Simulation summary

Formula  Space group  Method  Remark  Formation energy [eV per atom]  observed
ZrMgS3  No. 1  DFT-PBEsol  doubtful: it relaxed to a cell whose proportions differ from the given one's by over 8%  -1.43  -
SnRuSr2O6  No. 12  RPBE  doubtful: it includes the strain energy of another functional's geometry  -1.76  -
Mo2NbY  No. 10  DFT-PBEsol  -  0.33  -
Rb4NCl  No. 12  DFT-PBE  doubtful: it includes the strain energy of another functional's geometry  -0.28  -
cubic BaBiO3  Fm-3m  vdW-DF2  doubtful  -2.04  -
CoCrAs2  No. 26  MACE-MPA-0 (machine-learned potential)  -  -0.21  -
SrTiO3 (strontium titanium oxide)  No. 99  DFT-PBEsol  -  -3.24  SrTiO3 (cubic, Pm-3m): formation enthalpy = -1684 kJ/mol
alpha-diplatinum silicide  -  DFT (LDA)  -  -0.76  formation enthalpy = -213.4 kJ/mol
SnPbPAs  No. 160  AM05+SOC  doubtful: it includes the strain energy of another functional's geometry  0.22  -
Hf3MoN2  Amm2  DFT-PBEsol  doubtful: it includes the strain energy of another functional's geometry  -1.14  -
ordered Mg0.2Zn0.8S0.8Se0.2  No. 160  PET-OMat-S (machine-learned potential)  -  -0.91  -
ordered Ge0.5Si0.5O2  No. 20  TPSS  doubtful: it includes the strain energy of another functional's geometry  -2.22  -
SnCs4PI3  No. 187  SevenNet-l3i5+D3(BJ) (machine-learned potential)  -  -1.08  -
AlGaInP3  No. 156  DFT-PBEsol  doubtful: it includes the strain energy of another functional's geometry  -0.36  -
In2AlBN4  Pm  SCAN  doubtful: it includes the strain energy of another functional's geometry  -0.47  -
ordered InP0.75As0.25  No. 8  PBE+D3(BJ)  doubtful: it includes the strain energy of another functional's geometry  -0.18  -